Simulation summary

AlClF(ads) on Al3Ti(110) with Al termination by optB88-vdW//rev-vdW-DF2 (remark: the same calculation in rev-vdW-DF2 missed its lab check) -> formation energy (against Al(s), HCl(g), HF(g) and H2(g)) -3.89 eV
CH on Rh(111) by RPBE//rev-vdW-DF2 (remark: the same calculation in rev-vdW-DF2 missed its lab check) -> formation energy (against CH4(g) and H2(g)) 1.02 eV
Ta(HBr)(NH)Br4_ad on N-term. ε-TaN(10-11) by optB88-vdW//rev-vdW-DF2 (remark: the same calculation in rev-vdW-DF2 missed its lab check; some starts fell apart, so it may be short-lived) -> formation energy (against Ta(s), HBr(g), NH3(g) and H2(g)) -7.07 eV
CHC/TiN(100) with mixed N/Ti termination by RPBE//rev-vdW-DF2 (remark: the same calculation in rev-vdW-DF2 missed its lab check) -> formation energy (against CH4(g) and H2(g)) 4.33 eV
SiI2CH3 adsorbed on Si-terminated ZrSi2(021) (axes c < a < b) by r2SCAN+rVV10//rev-vdW-DF2 (remark: the same calculation in rev-vdW-DF2 missed its lab check) -> formation energy (against CH4(g), SiH4(g), HI(g) and H2(g)) -2.74 eV
H interstitial close to the Si(001)/Si4O5N2 interface, 2.4 Å into the Si from interface 1, bonded to 2 Si at charge +1, bonded to 1 Si at charge -1, Fermi level at the VBM of Si, against H2 molecules by HISS (remark: one site in one model; its depth differs with its charge; not checked against measurements) -> formation energy (charge +1) 0.42 eV, formation energy (charge -1) 2.66 eV
N adatom on Mo(110) already carrying 12.5 NH species/nm², 1.12 nm² of surface per periodic cell by RPBE//rev-vdW-DF2 (remark: the same calculation in rev-vdW-DF2 missed its lab check on clean surfaces) -> formation energy (against NH3(g) and H2(g)) 0.25 eV, change in adsorption energy from the clean surface (positive if weaker) 0.83 eV
CH3NC(CH2)NCH3* on the Si-terminated RhSi(011) surface (MnP structure type, axes b < a < c) by RPBE//rev-vdW-DF2 (remark: the same calculation in rev-vdW-DF2 missed its lab check) -> formation energy (against CH4(g), NH3(g) and H2(g)) 5.68 eV
CH3C(C)OH on Ru(0001) by r2SCAN+rVV10//rev-vdW-DF2 (remark: the same calculation in rev-vdW-DF2 missed its lab check) -> formation energy (against CH4(g), H2O(g) and H2(g)) 2.42 eV
CHOH adsorbed on Ni(111) by r2SCAN+rVV10//rev-vdW-DF2 (remark: the same calculation in rev-vdW-DF2 missed its lab check) -> formation energy (against CH4(g), H2O(g) and H2(g)) 1.60 eV
Cu(hfac) adsorbed on Cu(111), hfac: hexafluoroacetylacetonate by optB88-vdW//rev-vdW-DF2 (remark: the same calculation in rev-vdW-DF2 missed its lab check) -> formation energy (against Cu(s), H2O(g), CH4(g), HF(g) and H2(g)) 9.12 eV
AlClI3/CoAl(110) with mixed Al/Co termination by RPBE//rev-vdW-DF2 (remark: the same calculation in rev-vdW-DF2 missed its lab check; some starts fell apart, so it may be short-lived) -> formation energy (against Al(s), HCl(g), HI(g) and H2(g)) -4.92 eV
CH3NCH on the Si-terminated (021) facet of TiSi2 in the C49 structure (axis convention a < c < b) by RPBE//rev-vdW-DF2 (remark: the same calculation in rev-vdW-DF2 missed its lab check) -> formation energy (against CH4(g), NH3(g) and H2(g)) 2.71 eV
interstitial O in amorphous In-Ga-Zn-O with an In:Ga:Zn atomic ratio of 1:2:1, at a site where it rests at charge 0 as a peroxide ion, with O bonded to In at 2.14 Å, In at 2.20 Å, and O bonded to Zn at 2.01 Å, Zn at 2.21 Å, In at 2.25 Å, Fermi level at the conduction band minimum, against ½O2 by hybrid DFT (HSE06) (remark: a learned potential made the glass; not checked against measurements, and a related check on crystals missed; a single hole may be bound too weakly; one site in one model) -> formation energy (charge -1) 0.46 eV
BO(ads) on RuAl(100) with Al termination by rev-vdW-DF2 (remark: this method missed its lab check) -> formation energy (against BH3(g), H2O(g) and H2(g)) -1.89 eV
interstitial F in amorphous In-Ga-Zn-O with an In:Ga:Zn atomic ratio of 2:1:2, averaged across sites, EF at the CBM, relative to half the F2 energy by HSE06 (relaxed in HSE06) (remark: a learned potential made the glass; not checked against measurements) -> formation energy (charge -1) -2.89 eV